Computed values

At the HSE level, Se substituting for Te in NaCl-type gallium telluride (1 of 16 replaced) shows a DOS near E_F (about ±0.4 eV) of 0.344 states/eV per atom.
According to GGA-PBEsol, a neutral C interstitial defect in orthorhombic TaRhNi2 in Amm2 (periodic cell with 32 atoms) has a DOS near E_F (about ±0.4 eV) of 0.526 states/eV per atom.
According to GGA-PBEsol, As substituting for Ge (next to 1 Si and 3 Sn) in Sn7Ge2Si5 in R3m (1 in 6) has a DOS near E_F (about ±0.4 eV) of 0.207 states/eV per atom.
At the GGA-PBEsol level, Co substituting for Ni (site 1 of 3) in tetragonal MnFe5Ni6 in P4/mmm (8.33% Co doping) shows a DOS near E_F (about ±0.4 eV) of 1.033 states/eV per atom, a spin polarisation near the Fermi level of -2.21 %, a total spin moment per cell of 34.71 μB and a maximum atom-resolved spin moment of 2.564 μB.
According to r2SCAN+SOC, monoclinic TiV2MoSi2 in Pm has a DOS near E_F (about ±0.4 eV) of 0.674 states/eV per atom.
At the HSE level, a neutral vacant Ni site in monoclinic Pd3NiSi4 in Pm (periodic cell with 32 atoms) shows a DOS near E_F (about ±0.4 eV) of 0.228 states/eV per atom.
At the GGA-PBEsol level, Cd substituting for Zn in rhombohedral Sc4CoZnGa2 in R-3m (1 of 4 replaced) shows a DOS near E_F (about ±0.4 eV) of 0.572 states/eV per atom, a spin polarisation near the Fermi level of 3.94 %, a total spin moment per cell of 2.364 μB and a maximum atom-resolved spin moment of 0.952 μB.
According to GGA-PBEsol, monoclinic Pd4PtTe in C2/m has a DOS near E_F (about ±0.4 eV) of 0.840 states/eV per atom, a polycrystalline shear modulus in the Voigt-Reuss-Hill approximation of 34.82 GPa, a Young's modulus (Voigt–Reuss–Hill average) of 98.41 GPa, a maximum zone-centre phonon frequency ω_max of the modelled cell of 199.1 1/cm, a ν (Hill average) of 0.413 and a longitudinal sound speed in the polycrystalline material of 4.211 km s⁻¹.
At the r2SCAN-L level, neutral interstitial Te in trigonal Pt2AgTe3 in P-3m1 (periodic cell with 36 atoms) (remark: doubtful: a label or description may not fit the structure that was computed) shows a DOS near E_F (about ±0.4 eV) of 0.274 states/eV per atom.
According to HSE, orthorhombic NiAuSn8Sb10 in Cmmm has a DOS near E_F (about ±0.4 eV) of 0.453 states/eV per atom.
At the HSE level, a neutral vacant S site in shandite-type Pd3Tl2S2 (periodic cell with 28 atoms) shows a DOS near E_F (about ±0.4 eV) of 0.407 states/eV per atom.
According to HSE, LaY5P2As4 in C2/m has a DOS near E_F (about ±0.4 eV) of 0.062 states/eV per atom.
At the AM05 level, BaAl2Ge2 in I4/mmm shows a DOS near E_F (about ±0.4 eV) of 0.240 states/eV per atom.
At the r²SCAN level, Hf substituting for Ca in cubic BaCaZnIn in F-43m (1 of 8 replaced) (remark: doubtful) shows a DOS near E_F (about ±0.4 eV) of 0.639 states/eV per atom.
At the HISS level, a neutral C antisite on the S site (next to 6 Ti) in trigonal ZrTi3C2S2 in P3m1 (periodic cell with 32 atoms) shows a DOS near E_F (about ±0.4 eV) of 0.228 states/eV per atom.
At the r2SCAN-L level, Mo substituting for Ta in orthorhombic TaNbCo3Cu in Amm2 (1 of 6 replaced) shows a DOS near E_F (about ±0.4 eV) of 1.330 states/eV per atom.